Computed values

Task: estimate the harmonic transition-state theory on optB88-vdW//rev-vdW-DF2 result for HI* → H* + I* on Si-terminated NbSi2(10-12) with 9.8 Si/nm² preadsorbed (1.53 nm² cell) (remark: the same calculation in rev-vdW-DF2 missed its lab check on clean surfaces' barriers; no saddle, as the path falls straight to the products).
Answer: log₁₀(k_−1/s⁻¹), reverse step, per site with θ = 1 for each reacting adsorbate, T = 300 °C -0.5 and log₁₀ of the surface reaction probability per collision from the gas phase at 300 °C 0.0

Q: What does harmonic transition-state theory on r2SCAN+rVV10//rev-vdW-DF2 give for the reaction Rh(EtCp)(cod)* → Rh(cyclo[C(CHCH3)CHCHCHCH])(cod)* + H* on Rh(111) (cod: 1,5-cyclooctadiene) (remark: the same calculation in rev-vdW-DF2 missed its lab check on barriers; an adsorbate's ring lies on the surface, and has nearly left its metal; the slab's lower magnetic state isn't used)?
A: The log₁₀(k_−1/s⁻¹), reverse step, per site with θ = 1 for each reacting adsorbate, T = 300 °C is -6.8.

Task: estimate the harmonic transition-state theory on RPBE//rev-vdW-DF2 result for the WSi2(112) surface reaction Si2H6* → SiH3SiH2* + H* (tetragonal structure, Si-terminated slab, 9.6 at./nm² of preadsorbed Si) (1.24 nm² cell) (remark: the surface itself rearranges).
Answer: log₁₀(k_−1/s⁻¹), reverse step, per site with θ = 1 for each reacting adsorbate, T = 300 °C 3.3 and log₁₀ of the surface reaction probability per collision from the gas phase at 300 °C -8.1

Q: What does harmonic transition-state theory on rev-vdW-DF2 give for N2H4* → 2 NH2* on acac-precovered Ir(211) (1.6 acac/nm²) (1.82 nm² cell, acac: acetylacetonate) (remark: this method missed its lab check on clean surfaces' barriers; the layer has a lower arrangement that the search missed; the layer rearranges into a higher form than its reference, and a lower one may exist; the search may have missed a lower arrangement of the layer)?
A: The log₁₀(k_−1/s⁻¹), reverse step, per site with θ = 1 for each reacting adsorbate, T = 300 °C is -8.1.

Task: estimate the harmonic transition-state theory on RPBE//rev-vdW-DF2 result for the decomposition of SiH3CH3* to SiH2CH3* + H* over silicon-terminated TaSi2(10-12) with preadsorbed iodine (6.5 atoms/nm²) (1.53 nm² cell) (remark: an adsorbed state may be short-lived; the surface itself rearranges; the barrier may be far too high, as the path may not begin at the reactant's lowest pose; the layer rearranges into a higher form than its reference, and a lower one may exist; the search may have missed a lower arrangement of the layer; the barrier may be far too high, as the top wasn't joined to the reactant; getting through the layer probably has a higher barrier; no saddle, as the path falls straight to the products).
Answer: log₁₀(k_−1/s⁻¹), reverse step, per site with θ = 1 for each reacting adsorbate, T = 300 °C 9.0

Task: estimate the harmonic transition-state theory on r2SCAN+rVV10//rev-vdW-DF2 result for the reaction CHC* → CH* + C* on Ru/Si-terminated CsCl-type RuSi(110) precovered with 14.4 Si per nm² (0.97 nm² cell) (remark: the same calculation in rev-vdW-DF2 missed its lab check on clean surfaces' barriers; the surface itself rearranges; an adsorbed state may be short-lived).
Answer: log₁₀(k_−1/s⁻¹), reverse step, per site with θ = 1 for each reacting adsorbate, T = 300 °C -11.0

Q: What does harmonic transition-state theory on rev-vdW-DF2 give for CH_ad → C_ad + H_ad on Al/Co-terminated CoAl(110) (remark: this method missed its lab check on barriers)?
A: The log₁₀(k_−1/s⁻¹), reverse step, per site with θ = 1 for each reacting adsorbate, T = 300 °C is 4.0.

Q: What does harmonic transition-state theory on optB88-vdW//rev-vdW-DF2 give for dissociation of adsorbed CH3CNCH2 into adsorbed CH3C and CH2N on the (101) surface of θ-CuAl2, Al/Cu-terminated (remark: the same calculation in rev-vdW-DF2 missed its lab check on barriers; a lower minimum than the products' lies just after the saddle)?
A: The log₁₀(k_−1/s⁻¹), reverse step, per site with θ = 1 for each reacting adsorbate, T = 300 °C is 3.0.

Task: estimate the harmonic transition-state theory on rev-vdW-DF2 result for AlH(CH3)2* → AlH(CH3)* + CH3* on the (111) face of Al3Sc, Al/Sc-terminated, with 8.6 Br nm⁻² preadsorbed (1.16 nm² cell) (remark: this method missed its lab check on clean surfaces' barriers; an adsorbed state may be short-lived; no saddle, and the path may rise further).
Answer: log₁₀(k_−1/s⁻¹), reverse step, per site with θ = 1 for each reacting adsorbate, T = 300 °C 7.0

Task: estimate the harmonic transition-state theory on r2SCAN+rVV10//rev-vdW-DF2 result for iodine transfer from adsorbed SiH3I to the Si-terminated HfSi(210) surface (b < c < a setting) to form adsorbed SiH3 (remark: the same calculation in rev-vdW-DF2 missed its lab check on barriers; it probably has a faster way to split; no saddle was found on the path).
Answer: log₁₀(k_−1/s⁻¹), reverse step, per site with θ = 1 for each reacting adsorbate, T = 300 °C 11.2 and log₁₀ of the surface reaction probability per collision from the gas phase at 300 °C 0.0

Task: estimate the harmonic transition-state theory on r2SCAN+rVV10//rev-vdW-DF2 result for the reaction Ni(dmap)2* → Ni(dmap)* + dmap* on Ni/Si-terminated NiSi(111) precovered with 13.0 Si per nm² (1.54 nm² cell, dmap: 1-dimethylamino-2-propoxide) (remark: the same calculation in rev-vdW-DF2 missed its lab check on clean surfaces' barriers; the surface itself rearranges; the search may have missed a lower arrangement of the layer).
Answer: log₁₀(k_−1/s⁻¹), reverse step, per site with θ = 1 for each reacting adsorbate, T = 300 °C -21.2

Q: What does harmonic transition-state theory on r2SCAN+rVV10//rev-vdW-DF2 give for the reaction NiCl2* → NiCl* + Cl* on Al/Ni-terminated NiAl(110) precovered with 12.8 H per nm² (0.94 nm² cell) (remark: the same calculation in rev-vdW-DF2 missed its lab check on clean surfaces' barriers; the barrier may be too high, as the path starts above the reactants' lowest state; the saddle has no imaginary mode on a rigid slab; the layer rearranges into a higher form than its reference, and a lower one may exist)?
A: The log₁₀(k_−1/s⁻¹), reverse step, per site with θ = 1 for each reacting adsorbate, T = 300 °C is 6.7 and the decadic logarithm of the reactive sticking coefficient at 300 °C in the absence of blocking by the layer is 0.0.

Q: What does harmonic transition-state theory on r2SCAN+rVV10//rev-vdW-DF2 give for bond scission in adsorbed SiH2Br2 yielding SiH2Br* + Br* on the Si/Ti-terminated (131) plane of the C54 polymorph of TiSi2 (Miller indices for a < b < c) (remark: the same calculation in rev-vdW-DF2 missed its lab check on barriers; it probably has a faster way to split)?
A: The log₁₀(k_−1/s⁻¹), reverse step, per site with θ = 1 for each reacting adsorbate, T = 300 °C is 1.9 and the log₁₀ of the surface reaction probability per collision from the gas phase at 300 °C is 0.0.

Q: What does harmonic transition-state theory on rev-vdW-DF2 give for Al(C2H5)2* + ZrCl4* → Al(C2H5)2Cl* + ZrCl3* on the Al-terminated (110) surface of D0₂₃ ZrAl3 (remark: this method missed its lab check on barriers; a reactant or product has no intact minimum)?
A: The log₁₀(k_−1/s⁻¹), reverse step, per site with θ = 1 for each reacting adsorbate, T = 300 °C is 11.0.

Task: estimate the harmonic transition-state theory on r2SCAN+rVV10//rev-vdW-DF2 result for the reaction Al(CH3)2Cl* + Ti(CH3)Cl3* → Al(CH3)2Cl2* + Ti(CH3)Cl2* on the Al-terminated Al3Ti(110) surface (remark: the same calculation in rev-vdW-DF2 missed its lab check on barriers; may include the slab's own magnetism; further bonds break past the saddle).
Answer: log₁₀(k_−1/s⁻¹), reverse step, per site with θ = 1 for each reacting adsorbate, T = 300 °C 7.3

Q: What does harmonic transition-state theory on rev-vdW-DF2 give for the reaction Mo((CH3)3CN)2(N(CH3)2)(NH2)* → Mo((CH3)3CN)2(HN(CH3)2)(NH)* on Mo/N-terminated β-Mo2N(001) (remark: this method missed its lab check on barriers)?
A: The log10(k_−1/s⁻¹), reverse step, T = 300 °C is 9.1.

Q: What does harmonic transition-state theory on RPBE//rev-vdW-DF2 give for the surface reaction SiH2I2* → SiH2I* + I* on silicon-terminated tetragonal MoSi2(112) precovered with 1.8 C6H6/nm² (1.65 nm² cell) (remark: an adsorbed state may be short-lived)?
A: The log₁₀(k_−1/s⁻¹), reverse step, per site with θ = 1 for each reacting adsorbate, T = 300 °C is 1.6.

Task: estimate the harmonic transition-state theory on rev-vdW-DF2 result for the reaction Al(CH3)3* → Al(CH3)2* + CH3* on Al/Ir-terminated IrAl(110) precovered with 2.9 CH2CHCH2 per nm² (1.02 nm² cell) (remark: this method missed its lab check on clean surfaces' barriers; no saddle, as the path falls straight to the products).
Answer: log₁₀(k_−1/s⁻¹), reverse step, per site with θ = 1 for each reacting adsorbate, T = 300 °C 5.5 and decadic logarithm of the reactive sticking coefficient at 300 °C in the absence of blocking by the layer 0.0

Q: What does harmonic transition-state theory on optB88-vdW//rev-vdW-DF2 give for the reaction TaCp(CO)2* → Ta(CO)2* + (Cp)* on N-terminated ε-TaN(10-11) (remark: the same calculation in rev-vdW-DF2 missed its lab check on barriers; a much lower path may exist)?
A: The log₁₀(k_−1/s⁻¹), reverse step, per site with θ = 1 for each reacting adsorbate, T = 300 °C is 5.3.

Q: What does harmonic transition-state theory on optB88-vdW//rev-vdW-DF2 give for the surface reaction Al(N(CH3)2)(C5H4C2H5)(ad) → Al(N(CH3)2)(ad) + C5H4C2H5(ad) on Al/Ru-terminated RuAl (110) (remark: the same calculation in rev-vdW-DF2 missed its lab check on barriers; the barrier may be far too high, as the top wasn't joined to the reactant; no saddle, as the path falls straight to the products)?
A: The log₁₀(k_−1/s⁻¹), reverse step, per site with θ = 1 for each reacting adsorbate, T = 300 °C is 8.6.

Task: estimate the harmonic transition-state theory on RPBE//rev-vdW-DF2 result for the reaction CH4* → CH3* + H* on Si-terminated Mo3Si(110) precovered with 7.4 CH3 per nm² (1.35 nm² cell) (remark: the layer rearranges into a lower form than its reference; the layer has a lower arrangement that the search missed; the barrier may be too high, as the path starts above the reactants' lowest state; the layer rearranges into a higher form than its reference, and a lower one may exist).
Answer: log₁₀(k_−1/s⁻¹), reverse step, per site with θ = 1 for each reacting adsorbate, T = 300 °C 9.3

Task: estimate the harmonic transition-state theory on optB88-vdW//rev-vdW-DF2 result for the splitting of surface-bound OH into adsorbed hydrogen and oxygen atoms on Si/Ti-terminated Ti5Si3(0001) (remark: the same calculation in rev-vdW-DF2 missed its lab check on barriers; the program warned about an electronic state; an adsorbed atom has sunk below the surface).
Answer: log₁₀(k_−1/s⁻¹), reverse step, per site with θ = 1 for each reacting adsorbate, T = 300 °C -13.4

Q: What does harmonic transition-state theory on RPBE//rev-vdW-DF2 give for the reaction TiCp(NH)Cl3* → TiCpCl3* + NH* on N/Ti-terminated TiN(100) (remark: an adsorbed state has a lower form, perhaps behind a barrier)?
A: The log₁₀(k_−1/s⁻¹), reverse step, per site with θ = 1 for each reacting adsorbate, T = 300 °C is 6.4.

Task: estimate the harmonic transition-state theory on RPBE//rev-vdW-DF2 result for the reaction CH3OH* → CH2OH* + H* on Mo(110) precovered with 5.3 Cl per nm² (1.12 nm² cell) (remark: the layer rearranges into a higher form than its reference, and a lower one may exist; the barrier may be too high, as the path starts above the reactants' lowest state).
Answer: log₁₀(k_−1/s⁻¹), reverse step, per site with θ = 1 for each reacting adsorbate, T = 300 °C 5.3

Q: What does harmonic transition-state theory on RPBE//rev-vdW-DF2 give for SiH2Cl2* → SiHCl2* + H* (MnP-type RhSi(011), b < a < c, Si-terminated, precovered with 12.6 Si nm⁻²) (1.58 nm² cell) (remark: the search may have missed a lower arrangement of the layer)?
A: The log₁₀(k_−1/s⁻¹), reverse step, per site with θ = 1 for each reacting adsorbate, T = 300 °C is 0.9 and the log₁₀ of the surface reaction probability per collision from the gas phase at 300 °C is -11.5.

Q: What does harmonic transition-state theory on r2SCAN+rVV10//rev-vdW-DF2 give for the reaction HCOOH* → CHOH* + O* on Ru(0001) precovered with 2.9 CH2CHCH2 per nm² (1.02 nm² cell) (remark: the same calculation in rev-vdW-DF2 missed its lab check on clean surfaces' barriers; an adsorbed state may be short-lived)?
A: The log₁₀(k_−1/s⁻¹), reverse step, per site with θ = 1 for each reacting adsorbate, T = 300 °C is 3.0.

Q: What does harmonic transition-state theory on RPBE//rev-vdW-DF2 give for the reaction Hf(Cp)* + H* → Hf* + CpH* on Hf/N-terminated HfN(100) (remark: only an estimate, as no saddle converged)?
A: The log₁₀(k_−1/s⁻¹), reverse step, per site with θ = 1 for each reacting adsorbate, T = 300 °C is 9.4.

Task: estimate the harmonic transition-state theory on optB88-vdW//rev-vdW-DF2 result for the decomposition of C2H2* to CHC* + H* on the Al/Rh termination of RhAl(110) in the presence of preadsorbed aluminum (15.8 atoms/nm²) (1.01 nm² cell) (remark: the same calculation in rev-vdW-DF2 missed its lab check on clean surfaces' barriers; the surface itself rearranges; an adsorbed state may be short-lived).
Answer: log₁₀(k_−1/s⁻¹), reverse step, per site with θ = 1 for each reacting adsorbate, T = 300 °C 3.4

Task: estimate the harmonic transition-state theory on optB88-vdW//rev-vdW-DF2 result for the reaction Si3H8* → SiH3SiH2* + SiH3* on Si-terminated CoSi2(111) precovered with 6.3 CH2CHCH2 per nm² (1.12 nm² cell) (remark: the same calculation in rev-vdW-DF2 missed its lab check on clean surfaces' barriers; the surface itself rearranges; the layer rearranges into a higher form than its reference, and a lower one may exist; the search may have missed a lower arrangement of the layer; no saddle, and the path may rise further).
Answer: log₁₀(k_−1/s⁻¹), reverse step, per site with θ = 1 for each reacting adsorbate, T = 300 °C 4.3

Task: estimate the harmonic transition-state theory on r2SCAN+rVV10//rev-vdW-DF2 result for SiH3CH3* scission to SiH2CH3* + H* on Si-terminated PtSi (011) (axis convention b < a < c) precovered by 17.7 Pt nm⁻² (1.58 nm² cell) (remark: the same calculation in rev-vdW-DF2 missed its lab check on clean surfaces' barriers; an adsorbed state may be short-lived; no saddle was found on the path).
Answer: log₁₀(k_−1/s⁻¹), reverse step, per site with θ = 1 for each reacting adsorbate, T = 300 °C 2.4